Simulation summary

| Formula | Case | Functional | Remark | Bader effective charge of molybdenum in the ground state [e] | Atoms-in-molecules (AIM) charge on Mo with the core vacancy present and its charge counted [e] |
|---|---|---|---|---|---|
| Mo(110)-(2×1)-O (θ = 1/2, 3-fold hollow sites) | surface Mo atom (bonded to O and 10 Mo, and to C of the adsorbate; 1.1 Å below the adsorbate-free surface's top heavy atom; one of 2 alike) beside reacted HfCp2Me2 (split into C11H13Hf (on O) and CH3 (on Mo)), adsorption density 0.89 nm⁻² | r2SCAN on r2SCAN+rVV10 geometries | other products may be lower | 0.56 | 0.10 |